When the Si–Ge bond oxidation reaction between Si(OH)3-GeH3 (cluster representation of SiGe) and the aqueous H2O2/NH3 system (3 further explicit waters, etchant at 1 mol/L, its parts already together, multistep oxidation) is calculated with ωB97M-V/C-PCM//B3LYP-D4 (remark: this method missed its lab check), the G_rel of the reactant complex (RC) at 25 °C, with the infinitely separated reactants set to zero is 25.3 kJ mol⁻¹, the free energy of the Si–O bond-forming transition state TS1 relative to the isolated reactants at 25 °C is 50.6 kJ mol⁻¹, the Gibbs free energy of the intermediate (adduct) relative to the separated reactants at 25 °C is 40.3 kJ mol⁻¹, the Gibbs energy at 25 °C of the 2nd TS (forming bond Ge–O, breaking bonds Si–Ge and O–O, one hydrogen transfer) minus that of the separated reactants is 57.6 kJ mol⁻¹ and the Gibbs free energy of the product complex relative to the separated reactants at 25 °C is -436.0 kJ mol⁻¹.

We ran PBEsol on Ni-for-Al substitution at the (211) twin boundary in θ-CuAl2 (one solute atom per 0.74 nm²) (remark: not checked against measurements) and found that its minimum segregation energy over all sites, relative to a substitutional site in bulk CuAl2 (negative if bound) is -0.78 eV.

When F_O in amorphous In-Zn oxide (In:Zn = 2:1) (at an O site originally bonded to Zn at 1.87 Å, In at 2.04 Å, Zn at 2.05 Å) is calculated with HISS (remark: a learned potential made the glass; not checked against measurements; one site in one model; a lower form exists), the Fermi level, counted upwards from the conduction band minimum, at which the ion takes two electrons and parts into a neutral O vacancy and a distant ion (charge +1) is 0.41 eV.

When Mn replacing Hf in ordered Hf0.5Zr0.5O2 (space group Pc, monoclinic) (polar orthorhombic phase, Hf and Zr in alternate (001) planes, charge -1, spin 2, about C1 symmetry, nucleus: O with 2 Zr at 2.07 to 2.17 Å, 1 Hf at 2.15 Å and 1 Mn at 2.44 Å, 2.44 Å from the atom with the most spin) is calculated with HSE06, the isotropic ¹⁷O hyperfine constant A_iso is -6.50 MHz, the anisotropic ¹⁷O hyperfine coupling constant b (A∥ = a + 2b) is -1.71 MHz, the ¹⁷O quadrupolar coupling constant C_Q is -1.63 MHz, the asymmetry of the EFG tensor is 0.77, the Voronoi spin population of the atom is 0.036 electrons and the spin-up minus spin-down s occupation in the atom's PAW sphere is 0.003 electrons.

When Ti replacing Ga in zinc blende gallium(III) phosphide (charge +1, atom: Ga with 4 P at 2.35 to 2.39 Å, 3.9 Å from the defect) is calculated with PBEsol ΔSCF on r2SCAN geometries (remark: such values missed their lab check, which had only other elements; one k-point can split like atoms by about 0.3 eV), the Ga 2p core-level shift relative to the perfect crystal is 0.29 eV.

We ran r2SCAN on Ta-site Re in amorphous Cu50Ta50 (mean over sites) (remark: not checked against measurements; a learned potential made the glass; only 2 sites gave a value) and found that its energy of substitution with Re and Ta chemical potentials taken from the bulk elements is -0.20 eV.

We ran TASK on an Al vacancy near the interface of pseudomorphic Al0.5Ga0.5N on GaN(0001) (1.6 Å into the Al0.5Ga0.5N from interface 1, the Ga face, (0001), of GaN against Al0.5Ga0.5N, at a site bonded to 4 N) (remark: one site in one model; the defect moves or rebonds away from this site; a broken-symmetry spin state; the same calculation in HSE06 missed its lab check) and found that its effective electron correlation energy, U_eff, of the defect in charge state +2 is -0.58 eV and its effective electron correlation energy, U_eff, of the defect in charge state +1 is 0.09 eV.

We ran r2SCAN+rVV10 on an In dangling bond (back-bonded to two P and one O) near the Al2O3/In-terminated InP(001) interface (0.5 Å into the InP from interface 1, the upper cation-terminated (001) face of InP against Al2O3, total charge 0, reaction: In• + HCl → In-Cl + H) (remark: one path at one site in one model; the released atom ends up bonded, not free; a higher saddle may be missing; not checked against measurements) and found that its E_a,fwd is 0.62 eV.

We ran r2SCAN+rVV10 on the etch step (*Ge)GeH3 + *Ge-H → *Ge + *Ge + GeH4(g) (GeH4 leaving, with a neighbour's H; once the site has reacted with 2 H2) on H-covered Ge(111) with one adatom bound to each topmost Ge (1.25 nm² cell) and found that its zero-point vibrational energy correction to the barrier is -0.08 eV.

When an interstitial Li atom in rhombohedral bismuth(III) telluride (space group R-3m, rhombohedral) (with the pure elements as reservoirs) is calculated with r2SCAN+rVV10 with HSE06 band edges (remark: a lower state may be missing; not checked against measurements), the E_form (E_F at midgap) is -1.41 eV and the favoured charge state with the Fermi energy at the middle of the band gap is 1 e.

We ran HSE06 on the complex formed by N replacing O and Si replacing La in hexagonal lanthanum(III) oxide (charge -1, spin 1/2, on the O site with 4 La at a mean 2.39 Å, about C1 symmetry, nucleus: La with 7 O at 2.40 to 2.91 Å, 3.81 Å from the atom with the most spin) (remark: this charge is never the stable one; the cell is far too small for this state) and found that its Voronoi spin population of the atom is 0.123 electrons, its spin-up minus spin-down s occupation in the atom's PAW sphere is 0.001 electrons, its integrated p spin density inside the atomic PAW sphere is 0.006 electrons, its d-projected spin magnetization within the atom's PAW sphere is 0.046 electrons and its atomic f spin population ρ_f (PAW sphere) is 0.010 electrons.

When the complex formed by Nb replacing Hf and Sc replacing Hf in monoclinic hafnium dioxide (charge +1, spin 1/2, about C1 symmetry) is calculated with PBEsol on HSE06 geometries, the total hafnium spin population is -0.04 electrons, the total niobium spin population is 0.00 electrons, the total oxygen spin population is 1.05 electrons and the total scandium spin population is -0.01 electrons.

We ran HSE06 on an O vacancy near the interface of HfO2/SiO2 on Si(001) (model 2) (3.7 Å into the amorphous HfO2 from interface 3, the second interface of SiO2 with HfO2, at a site bonded to 3 Hf) (remark: one site in one model; this method missed its lab check) and found that its Fermi-contact term A_iso for Hf-177, atom of highest spin density, q = +1 is 109.1 MHz.

When vacancy-mediated K diffusion in divanadium nitride (space group P-31m, trigonal) (on V's site, paired with a vacancy of V) is calculated with PBEsol on r2SCAN geometries (remark: the same calculation in r2SCAN missed its lab check), the activation energy of diffusion at a fixed vacancy concentration is 1.84 eV.

When N on O's site in Cu2O (space group Pn-3m) (net spin 1 μB at charge 0 and 0 μB at charge -1) is calculated with r2SCAN (remark: such energies were too low in their lab check), the vertical photoluminescence energy for electron capture at charge 0 is 0.46 eV, the vertical defect-to-conduction-band transition energy, initial charge -1 is 0.56 eV, the vertical emission energy for radiative hole capture at charge state -1 is 0.24 eV and the Franck-Condon photoionization energy for hole release from charge 0 is 0.33 eV.

When interstitial Au in TaN (space group P-62m) is calculated with r2SCAN (remark: not checked against measurements; may not be converged with the cell's size; it pushes an atom of N off its site), the E_sol(Au) vs. bulk Au is 9.71 eV.

We ran TASK on Sn_In-F complex near the a-HfO2/a-In2O3 interface (3.0 Å into the amorphous In2O3 from interface 1) (remark: one site in one model; the glass itself may hold the carrier; involves a charge at which the stack's own anions bond to each other; the same calculation in HSE06 missed its lab check) and found that its thermodynamic transition level ε(+2/0) relative to the valence band maximum of amorphous In2O3 is 0.04 eV.

When H replacing P in zinc blende boron monophosphide (charge -1, 1 unpaired electron, H relaxed off the site, no free-carrier scattering, 1e20 defects/cm³) is calculated with HSE06 (partly with r2SCAN force constants) + T-matrix and Boltzmann transport (remark: the same calculation in r2SCAN missed its lab check on dopants that give free carriers; leaves out scattering by the defect's spin or reorientation; from a small supercell, whose images affect the defect strongly), the average defect scattering rate of 1.5 THz phonons from the force-constant difference alone is 0.24 ns⁻¹, the average defect scattering rate of 2 THz phonons from the force-constant difference alone is 0.87 ns⁻¹, the average defect scattering rate of 3 THz phonons from the force-constant difference alone is 12 ns⁻¹, the average defect scattering rate of 4 THz phonons from the force-constant difference alone is 150 ns⁻¹, the average defect scattering rate of 6 THz phonons from the force-constant difference alone is 160 ns⁻¹ and the average defect scattering rate of 8 THz phonons from the force-constant difference alone is 140 ns⁻¹.

We ran HSE06 on r2SCAN geometries on a Zn atom (bonded to 4 O; 3.89 Å from the defect) at interstitial H (charge -1; as H on metal; nearest metals Ga at 1.6 Å, Zn at 1.9 Å, Ga at 3.0 Å, Ga at 3.3 Å and Ga at 3.6 Å) in amorphous Ga-Zn oxide (Ga:Zn = 2:1) (remark: such values missed their lab check; a learned potential made the glass; usually not the lowest form at this charge; includes a lasting rearrangement of the glass; the sign means little, as η is near 1) and found that its ⁶⁷Zn quadrupolar coupling constant C_Q is 13.2 MHz.

We ran r2SCAN on Al on Zn's site next to P on Te's site in ZnTe (space group F-43m) (charge 0, C3v symmetry, local vibrational mode: the 5th highest of 6 found about its light atoms, mostly of atoms other than the defect's P and Al, in a phonon gap) (remark: the defect has a further local mode, which wasn't calculated; further local modes may be missing) and found that its squared amplitude of the normalized mass-weighted eigenvector on a Zn atom 2.36 Å from the defect P, largest of 3 such values is 0.16, its 2nd largest fractional contribution to the mode kinetic energy among the 3 Zn neighbours 2.36 Å away from the P of the defect is 0.15, its squared amplitude of the normalised mass-weighted eigenvector on a Zn atom 2.36 Å from the defect P, 3rd largest of 3 such values is 0.13, its fraction of the mode's kinetic energy on a nearby Te atom (largest contribution among 4 such atoms) is 0.11, its fractional contribution of a nearby tellurium atom to the kinetic energy of the mode (2nd highest of 4 such contributions) is 0.10 and its mode kinetic energy fraction on the 3rd-largest contributor of 4 nearby Te atoms is 0.10.

We ran RPBE + transition-state theory with a kT/h prefactor on a threefold-coordinated Ge atom with one dangling bond and three O neighbours, near the interface between GeO2 and Ge(001) (3.7 Å into the amorphous GeO2 from interface 2, total charge 0, reaction: Ge• + HF → Ge-F + H) (remark: one path at one site in one model; not checked against measurements) and found that its log10 of the ZPE-corrected forward rate constant in s⁻¹ at 125 °C is -8.6, its log10 of the ZPE-corrected forward rate constant in s⁻¹ at 400 °C is 0.4, its log10 of the ZPE-corrected reverse rate constant in s⁻¹ at 125 °C is 6.7 and its log10 of the ZPE-corrected reverse rate constant in s⁻¹ at 400 °C is 9.5.

We ran r2SCAN-D4//ωB97X-D3(BJ) on SiCl3F + HCl → SiCl4 + HF (gas-phase protonolysis) and found that its H(products) − H(reactants) at 298 K is 56.1 kJ mol⁻¹.

When an intermediate of the gas-phase insertion TiCl4 + GeH2 → Ti(GeH2Cl)Cl3 (singlet, with both the old and the new bonds, off the path) is calculated with ωB97M-V//ωB97X-D3(BJ) (remark: not checked against measurements), the H − H(separated reactants) at 298 K is -88.7 kJ mol⁻¹.

When double-layer WSSe with AbA BcB stacking order and Se-terminated outer surfaces (planes Se, W, S, S, W, Se) (under a vertical pressure of 2 GPa, sites lettered from the bottom, anions in capitals) is calculated with rev-vdW-DF2 (remark: not checked against measurements; sensitive to the choice of valence shells), the van der Waals gap (distance between facing atomic planes) is 2.814 angstrom.